O5 Ti3 (C2/m, #12), 300 K by r2SCAN+U → cubic anharmonicity of the forces at classical thermal amplitudes as a percentage of the harmonic term 16, four-phonon scattering as a percentage of all scattering of heat-carrying phonons 7, percentage of lattice thermal conductivity from wave-like tunnelling 6
Ag1 As1 O4 Zn1 (I-4, #82) by r²SCAN → n (E ⊥ c) 1.878, refractive index nc (E ∥ c) 1.814
Cs2 Se3 Sn1 (C2/m, #12) by r2SCAN+rVV10 → average on-site force constant of Cs 24 N/m, average on-site force constant of Sn 205 N/m, average on-site force constant of Se 87 N/m
cubic Ag₂O, holes by r2SCAN+SOC (remark: The undoped crystal's own electrons and holes change the coefficient by 10 μV/K or more up to 10¹⁹ per cm³ at 300 K, up to 10²⁰ at 600 K and up to 10²⁰ at 900 K, and the second set's often at heavier doping and lower temperature too. Those values, of which some even have their sign reversed, hang on the gap, and on giving electrons and holes the same relaxation time. r2SCAN usually makes a gap too narrow. HSE06 gives these bands a gap of 0.99 eV) → peak relaxation-time-normalized power factor at 300 K with S at least 100 μV K⁻¹ in absolute value 3.4 ×10¹⁰ W/(m K² s)
Pd1 Sc1 (Pm-3m, #221) by r²SCAN → ωp 6.8 eV, r.m.s. band velocity at the Fermi level 0.72 ×10⁶ m/s, Allen–Dynes logarithmically averaged phonon energy 11 meV, coupling-weighted RMS phonon energy 15 meV, electron-phonon coupling constant λ times mean square phonon energy 77 meV², phonon energy ħω where cumulative λ(ω) reaches λ/2 8.9 meV
As4 Ba3 Zn2 (C2/m, #12) by HSE06+SOC → undoped Seebeck coefficient at 300 K in the density-of-states scattering model -9 uV/K, undoped Seebeck coefficient at 600 K in the density-of-states scattering model -15 uV/K, undoped Seebeck coefficient at 900 K in the density-of-states scattering model -25 uV/K
Ga4 Hg1 Sb4 Te1 (R3m, #160), conduction-band electrons by r2SCAN+SOC (remark: The undoped crystal's own electrons and holes change the coefficient by 10 μV/K or more up to 10¹⁸ per cm³ at 600 K and up to 10¹⁹ at 900 K, and the second set's often at heavier doping and lower temperature too. Those values hang on the gap, and on giving electrons and holes the same relaxation time. r2SCAN usually makes a gap too narrow. HSE06 gives these bands a gap of 0.34 eV) → peak thermoelectric power factor per relaxation time at 300 K 9.8 ×10¹⁰ W/(m K² s), peak thermoelectric power factor per relaxation time at 600 K 32 ×10¹⁰ W/(m K² s), peak thermoelectric power factor per relaxation time at 900 K 59 ×10¹⁰ W/(m K² s)
Ba4 Mn3 O10 (Cmce, #64) by r2SCAN+U → phonon contribution to the Helmholtz free energy (T = 50 K) 59 meV atom⁻¹, phonon contribution to the Helmholtz free energy (T = 100 K) 57 meV atom⁻¹, phonon contribution to the Helmholtz free energy (T = 200 K) 46 meV atom⁻¹, phonon contribution to the Helmholtz free energy (T = 298 K) 27 meV atom⁻¹, phonon contribution to the Helmholtz free energy (T = 600 K) -69 meV atom⁻¹, phonon contribution to the Helmholtz free energy (T = 1000 K) -253 meV atom⁻¹
Cd4 S3 Te1 (R3m, #160), holes by r2SCAN+SOC (remark: The undoped crystal's own electrons and holes change the coefficient by 10 μV/K or more up to 10¹⁹ per cm³ at 300 K, up to 10¹⁹ at 600 K and up to 10²⁰ at 900 K, and the second set's often at heavier doping and lower temperature too. Those values, of which some even have their sign reversed, hang on the gap, and on giving electrons and holes the same relaxation time. r2SCAN usually makes a gap too narrow. HSE06 gives these bands a gap of 0.37 eV) → S (600 K, doping 1e+18 cm⁻³) -33 uV/K, S (600 K, doping 1e+19 cm⁻³) 57 uV/K, S (600 K, doping 1e+20 cm⁻³) 89 uV/K
kalicinite (KHCO₃) by r2SCAN+rVV10 → average on-site force constant of K 49 N/m, average on-site force constant of H 205 N/m, average on-site force constant of C 917 N/m, average on-site force constant of O 444 N/m
cubic BaSnO₃ by r²SCAN → fixed-lattice el-ph contribution to dE_g/dT at 300 K -0.17 meV/K, zero-point vibrational correction to the bandgap without lattice expansion -255 meV, fixed-lattice el-ph ΔEg(300 K) including ZPR -270 meV
Bi3 S6 Sb1 (P2₁/m, #11), conduction-band electrons by r2SCAN+SOC (remark: The undoped crystal's own electrons and holes change the coefficient by 10 μV/K or more up to 10¹⁸ per cm³ at 900 K, and the second set's often at heavier doping and lower temperature too. Those values hang on the gap, and on giving electrons and holes the same relaxation time. r2SCAN usually makes a gap too narrow. HSE06 gives these bands a gap of 1.19 eV) → S (900 K, doping 1e+18 cm⁻³) -443 uV/K, S (900 K, doping 1e+19 cm⁻³) -395 uV/K, S (900 K, doping 1e+20 cm⁻³) -207 uV/K, S (900 K, doping 1e+21 cm⁻³) -65 uV/K
Bi2O2Se (I4/mmm), Se 3d core level, reference: 2H-NbSe2, in space group 194 by r²SCAN → BE relative to the VBM 52.19 eV, core-level binding energy shift -0.91 eV, ΔBE (initial-state contribution) -1.14 eV, final-state screening contribution to the chemical shift 0.23 eV
Cd1 Na2 Sn1 (P6₃/mmc, #194), conduction-band electrons by r2SCAN+SOC (remark: The undoped crystal's own electrons and holes change the coefficient by 10 μV/K or more up to 10²⁰ per cm³ at 300 K, up to 10²⁰ at 600 K and up to 10²⁰ at 900 K, and the second set's often at heavier doping and lower temperature too. Those values, of which some even have their sign reversed, hang on the overlap, and on giving electrons and holes the same relaxation time. r2SCAN can close a real gap. HSE06 gives these bands no gap) → S (600 K, doping 1e+18 cm⁻³) 2 uV/K, S (600 K, doping 1e+19 cm⁻³) 0 uV/K, S (600 K, doping 1e+20 cm⁻³) -17 uV/K, S (600 K, doping 1e+21 cm⁻³) -63 uV/K
Cu2 Ga2 S3 Se1 (C2, #5), 600 K by r²SCAN → cubic anharmonicity of the forces at classical thermal amplitudes as a percentage of the harmonic term 29, four-phonon scattering as a percentage of all scattering of heat-carrying phonons 21, percentage of lattice thermal conductivity from wave-like tunnelling 5
Cu2 Ge1 Se4 Sr1 (Ama2, #40), conduction-band electrons by HSE06+SOC → peak thermoelectric power factor per relaxation time at 300 K 6.9 ×10¹⁰ W/(m K² s), peak thermoelectric power factor per relaxation time at 600 K 19 ×10¹⁰ W/(m K² s), peak thermoelectric power factor per relaxation time at 900 K 29 ×10¹⁰ W/(m K² s)
Au2 Ba1 Se4 Sn1 (I222, #23) by r2SCAN+rVV10 → gravimetric heat capacity at constant volume (298 K) 0.199 J g⁻¹ K⁻¹
Au1 F4 Na1 (I4/mcm, #140), holes by r2SCAN+SOC → S (300 K, doping 1e+18 cm⁻³) 762 uV/K, S (300 K, doping 1e+19 cm⁻³) 564 uV/K, S (300 K, doping 1e+20 cm⁻³) 368 uV/K, S (300 K, doping 1e+21 cm⁻³) 189 uV/K
C4 N6 Zn1 (Pnma, #62) by r2SCAN+rVV10 (remark: has imaginary modes) → phonon cut-off frequency ν_max 2369 cm⁻¹, highest LO phonon frequency at Γ 2369 cm⁻¹
As1 In3 Te4 Zn1 (P1, #1), holes by HSE06+SOC → peak thermoelectric power factor per relaxation time at 300 K 5.6 ×10¹⁰ W/(m K² s), peak thermoelectric power factor per relaxation time at 600 K 16 ×10¹⁰ W/(m K² s), peak thermoelectric power factor per relaxation time at 900 K 29 ×10¹⁰ W/(m K² s)
Hf1 Ni4 Sb4 Ti2 (I-42m, #121) by r²SCAN → √⟨u_c²⟩ of Sb at 298 K 0.067 Å, rms vibrational amplitude of antimony in a direction perpendicular to c at 298 K 0.069 Å
As1 Lu1 Pd1 (P-62m, #189), holes by r2SCAN+SOC (remark: The undoped crystal's own electrons and holes change the coefficient by 10 μV/K or more up to 10²⁰ per cm³ at 300 K, up to 10²¹ at 600 K and up to 10²¹ at 900 K, and the second set's often at heavier doping and lower temperature too. Those values, of which some even have their sign reversed, hang on the overlap, and on giving electrons and holes the same relaxation time. r2SCAN can close a real gap. HSE06 gives these bands no gap) → S (600 K, doping 1e+18 cm⁻³) -1 uV/K, S (600 K, doping 1e+19 cm⁻³) -1 uV/K, S (600 K, doping 1e+20 cm⁻³) 5 uV/K, S (600 K, doping 1e+21 cm⁻³) 39 uV/K
Ga12 Rh1 Sc4 (Im-3m, #229) by r²SCAN → ωp 4.0 eV, r.m.s. band velocity at the Fermi level 0.65 ×10⁶ m/s, Allen–Dynes logarithmically averaged phonon energy 16 meV, coupling-weighted RMS phonon energy 19 meV, electron-phonon coupling constant λ times mean square phonon energy 120 meV², phonon energy ħω where cumulative λ(ω) reaches λ/2 17 meV
Rh1 S1 Sn1 (P2₁/c, #14) by r2SCAN+SOC (remark: The undoped crystal's own electrons and holes change the coefficient by 10 μV/K or more up to 10¹⁸ per cm³ at 300 K, up to 10¹⁹ at 600 K and up to 10²⁰ at 900 K, and the second set's often at heavier doping and lower temperature too. Those values hang on the gap, and on giving electrons and holes the same relaxation time. r2SCAN usually makes a gap too narrow. HSE06 gives these bands a gap of 0.53 eV) → undoped σ/τ along the least conducting axis at 300 K 0.025 ×10¹⁸ per Ω m s, undoped σ/τ along the least conducting axis at 600 K 0.87 ×10¹⁸ per Ω m s, undoped σ/τ along the least conducting axis at 900 K 3.5 ×10¹⁸ per Ω m s